DFT results

With SevenNet-l3i5 (machine-learned potential), we obtain for the yttrium titanium aluminum oxide Y₂TiAlO₆ [P4/mmm, #123] (remark: without LO-TO splitting) a highest zone-center phonon frequency of 796 cm-1.
With MACE-MPA-0 (machine-learned potential), we obtain for the lanthanum yttrium oxide La₄Y₂O₉ [R3, #146] ((0001)-plane biaxial strain: +1%, cell clamped out of plane) (remark: without LO-TO splitting) a highest zone-center phonon frequency of 493 cm-1.
With DFT (PBEsol), we obtain for the cadmium magnesium sulfide Cd₂MgS₃ [I-4m2, #119] (remark: without LO-TO splitting) a highest zone-center phonon frequency of 347 cm-1.
Calculations on GaIn₂As₂Sb [P3m1, #156] with r2SCAN meta-GGA (remark: without LO-TO splitting) yield a highest zone-center phonon frequency of 244 cm-1.